First-principles data

| formula | symmetry | case | theory | remark | result |
|---|---|---|---|---|---|
| a regular Sn-Al bond with added 2 F near the interface of amorphous Al2O3 on SnO(001) | - | 0.7 Å into the SnO from interface 1 | HSE06+D3(BJ) | one site in one model | net spin magnetic moment in charge state 0 0.00 μB |
| a single Nb adatom at a B step (with a triangular microfacet) of Ru(0001) | - | - | PBEsol | - | d(Ru)_min at the bottom of the step 2.45 Å; Bader charge at the foot of the step 0.88 e; size of the Hirshfeld local spin moment at the step foot 0.00 μB |
| atomic H adsorbed on Si-terminated NbSi2(10-12) precovered with 11.7 Si per nm² | - | 1.53 nm² cell | rev-vdW-DF2 | this method missed its lab check on clean surfaces; the layer has a lower arrangement that the search missed | ΔE_form, H₂(g) reference -0.54 eV; change in adsorption energy relative to the clean surface (positive = weaker binding) -0.09 eV |
| AlH(CH3) adsorbed on Al-terminated θ-CuAl2(001) precovered with 1.1 iPr-amd per nm² | - | 1.83 nm² cell, iPr-amd: N,N'-diisopropylacetamidinate | rev-vdW-DF2 | this method missed its lab check on clean surfaces; the clean surface's cell may differ in width | change in adsorption energy relative to the clean surface (positive = weaker binding) 0.05 eV |
| C₆H₆ on Si-terminated tetragonal WSi₂(112) with 14.5 preadsorbed Si atoms/nm² | - | 1.24 nm² cell | RPBE//rev-vdW-DF2 | the same calculation in rev-vdW-DF2 missed its lab check on clean surfaces; the layer rearranges into a lower form than its reference; an adsorbed state may be short-lived; the search may have missed a lower arrangement of the layer | surface binding energy of the adsorbate, Eb (negative if bound) 0.14 eV; change in adsorption energy relative to the clean surface (positive = weaker binding) 0.02 eV |
| electron attachment to an isolated TeH(NiPr₂) molecule with dissociation into neutral TeH and the NiPr₂⁻ anion | - | - | PBE0-D3(BJ)//ωB97X-D3(BJ) | not checked against measurements | thermodynamic threshold energy at 0 K 0.93 eV |
| hafnium silicate | I4₁/amd, No. 141 | iron at an interstitial site | G₀W₀@r2SCAN + r2SCAN relaxation energies | a lower state may be missing; less sure for a partly filled d or f shell; a charge may not be stable; the host's gap may be too narrow; not converged with the cell's size; not checked against measurements | ε(2-/1-) − Ev 6.27 eV |
| Cu/Ni(111) (single adatom, B step, triangular microfacet) | - | - | RPBE | the same calculation in r2SCAN+rVV10 missed its lab check on barriers | terrace hopping barrier, upper terrace 0.066 eV; migration barrier along the step bottom, by hopping 0.319 eV; step-down diffusion barrier via the hopping mechanism, relative to the upper-edge site 0.506 eV; Ehrlich-Schwoebel (ES) barrier, hopping mechanism, as descent saddle minus terrace saddle 0.444 eV; step-descent barrier by exchange, from the upper step edge 0.406 eV; Ehrlich–Schwoebel barrier for exchange (step-descent saddle energy minus terrace saddle energy) 0.344 eV |
| a-InZnO (In:Zn = 5:1) | - | O atom (neighbours In at 2.14 Å (which has 6 O), In at 2.15 Å (5 O), In at 2.15 Å (6 O), In at 2.17 Å (6 O)), defect-free, quenched sample 7, rearranged to a lower form, 1 eV broadening, energy scale calibrated to ZnO's measured peak | r2SCAN with a full core hole | such values missed their lab check; a learned potential made the glass | O K-edge onset energy (σ = 0.25 Mb) 531.86 eV; centre of gravity of the oxygen K-edge X-ray absorption spectrum over 528–548 eV 538.64 eV; O K-edge NEXAFS peak position (1st of 4) 533.4 eV; O K-edge XAS peak position (peak 2 of 4) 535.9 eV; position of the 3rd of 4 oxygen K-edge X-ray absorption peaks 538.8 eV; photon energy of the 4th of 4 absorption maxima at the oxygen K edge 543.9 eV |
| transition state of the gas-phase ligand metathesis of GeH₄ with BCl₃ yielding GeH₃Cl and BHCl₂ | - | singlet path | ωB97X-D3(BJ) | - | imaginary frequency ν‡ (absolute value) 311 cm-1; bond length d_Ge–B of the additional bond between the two reacting species 2.65 Å; MBO of the extra Ge–B bond between the two reactants 0.15; Σq_Hirshfeld (atoms of reactant 1) 0.27 e |
| beta-gallium oxide | C2/m, No. 12 | pair made of substitutional nitrogen on the oxygen site and substitutional chlorine on the oxygen site, charge +1, spin 1/2, on the O site with 3 Ga at a mean 1.91 Å and the O site with 3 Ga at a mean 1.87 Å, about C1 symmetry, nucleus: O with 3 Ga at 1.80 to 1.95 Å, 2.97 Å from the atom with the most spin | HSE06 | - | ¹⁷O Fermi contact term -4.45 MHz; anisotropic ¹⁷O hyperfine coupling constant b (A∥ = a + 2b) -3.48 MHz; ¹⁷O quadrupole coupling constant 6.38 MHz; ηQ 0.22; spin density integrated over the atom's Voronoi cell 0.019 electrons; site-projected net spin of s character (PAW sphere) 0.001 electrons |
| α-cristobalite SiO₂(101) with a single-silanol density of 4.9 nm⁻² | - | reaction O-Nb(OEt)4* + H2O → O-Nb(OH)(OEt)3* + EtOH (co-reactant's ligand exchange; following O-H* + Nb(OEt)5 → O-Nb(OEt)4* + EtOH; the grafted Nb is bonded to one O and one OH of the surface), 1.63 nm² cell | r2SCAN+rVV10 | - | calculated thin-slab band gap including surface states before the reaction 4.22 eV; calculated thin-slab band gap including surface states at the transition state 4.52 eV; calculated E_gap (thin slab, incl. surface states, after reaction, any gas product removed) 4.57 eV |